Calculated properties

Ca3IrIn3Ge2 (P31m), silicon replacing germanium, 1 in 6
functional: DFT-r2SCAN
unit-cell edge length a: 7.322 Å
cell length c: 4.399 Å
average distance from the impurity site to the 9 nearest atoms: 3.012 Å
volume change per atom: -0.289 %

ZrTa3V8 (P3m1)
functional: DFT-r2SCAN
unit-cell edge length a: 5.095 Å
cell length c: 8.150 Å

Nb5Te4 (I4/m)
functional: DFT-PBEsol
unit-cell edge length a: 10.28 Å
cell length c: 3.630 Å
experimental value: a = 10.231, c = 3.719 Å (Ti5Te4 type)

ZrSnPtS6 (P3m1), arsenic replacing sulfur (site 2 of 6), 1 in 24
functional: r²SCAN+D3(BJ)
unit-cell edge length a: 3.643 Å
cell length c: 16.44 Å
average distance from the impurity site to the 3 nearest atoms: 2.655 Å
volume change per atom: -1.752 %